Simulation summary

| compound | system | theory | remark | distance between the indium solute and its closest copper neighbor [Å] | distance between the indium solute and its closest oxygen neighbor [Å] | distance between the indium solute and its closest aluminum neighbor [Å] | In solute charge from Bader analysis [e] | V_Vor(In solute) [Å³] |
|---|---|---|---|---|---|---|---|---|
| In segregant at the Al-terminated Cu(111)/α-Al2O3(0001) coincidence interface | energetically preferred site, 0.72 nm² of interface per solute atom, 13:4 surface cells matched at 13.9°, mismatch strain of -4.2% and -4.2% taken up by Al2O3 | r2SCAN | an idealized interface, with no sites tried inside the Al2O3 | 2.63 | 3.30 | 3.45 | 0.52 | 15.9 |